First-principles data

Compound, Space group, Case, Theory, Remark, Result
(101̄0) AlTi₂V₂N₃ surface, P6₃/mmc, -, RPBE, -, energy of nitrogen adsorption with the revised Perdew–Burke–Ernzerhof (RPBE) functional -1.01 eV
(1 1 1) L12 Fe₃Ga surface, Pm3̄m, -, RPBE, -, energy of nitrogen adsorption with the revised Perdew–Burke–Ernzerhof (RPBE) functional -0.45 eV
Th2Ir5B4, Fmmm, (010) surface, RPBE, -, energy of nitrogen adsorption with the revised Perdew–Burke–Ernzerhof (RPBE) functional -1.37 eV
(0 0 1) La₂O surface, P4/mmm, -, RPBE, -, energy of nitrogen adsorption with the revised Perdew–Burke–Ernzerhof (RPBE) functional -2.42 eV
(101̄2) MnFe₂Co₃ surface, P3̄m1, slab: large, RPBE, -, energy of nitrogen adsorption with the revised Perdew–Burke–Ernzerhof (RPBE) functional -0.94 eV; energy of oxygen adsorption with the revised Perdew–Burke–Ernzerhof (RPBE) functional -0.60 eV; RPBE adsorption energy of N relative to that of O -0.34 eV
(0 0 1) MoNiB₂ surface, Pnma, -, RPBE, -, energy of nitrogen adsorption with the revised Perdew–Burke–Ernzerhof (RPBE) functional 0.39 eV
(0 0 1) Ti₅Mn₄Ag surface, P4/mmm, -, RPBE, -, energy of nitrogen adsorption with the revised Perdew–Burke–Ernzerhof (RPBE) functional -2.81 eV
(1 0 0) Eu₃InO surface, Pm3̄m, -, RPBE, -, energy of nitrogen adsorption with the revised Perdew–Burke–Ernzerhof (RPBE) functional -0.87 eV
(1 1 0) BaRh₂Si₂ surface, P2₁/c, -, RPBE, -, energy of nitrogen adsorption with the revised Perdew–Burke–Ernzerhof (RPBE) functional -0.03 eV
(2 0 1̄) Sr₂Cd₃Ga surface, Cm, -, RPBE, relaxed again to a volume 9% larger than its try's, energy of nitrogen adsorption with the revised Perdew–Burke–Ernzerhof (RPBE) functional 0.32 eV
(101̄0) Hf₃SnN₂ surface, P6₃/mmc, -, RPBE, -, energy of nitrogen adsorption with the revised Perdew–Burke–Ernzerhof (RPBE) functional -0.84 eV
LaZn₃Ge, Cmcm, -, RPBE, +0.24 eV on another face, energy of nitrogen adsorption with the revised Perdew–Burke–Ernzerhof (RPBE) functional 0.44 eV
(011̄2) PtAu surface, R3̄m, -, RPBE, -, energy of nitrogen adsorption with the revised Perdew–Burke–Ernzerhof (RPBE) functional 1.13 eV
(0 0 1) Mn₂₄Ni₅ surface, C2, -, RPBE, "relaxed again into space group I-43m, with a volume 13% smaller than its try's", energy of nitrogen adsorption with the revised Perdew–Burke–Ernzerhof (RPBE) functional -1.11 eV
Re2FeGe, I-4m2, (112) surface, RPBE, -, energy of nitrogen adsorption with the revised Perdew–Burke–Ernzerhof (RPBE) functional -0.87 eV
(101̄0) Sc₂InS surface, P6₃/mmc, -, RPBE, -, energy of nitrogen adsorption with the revised Perdew–Burke–Ernzerhof (RPBE) functional -1.17 eV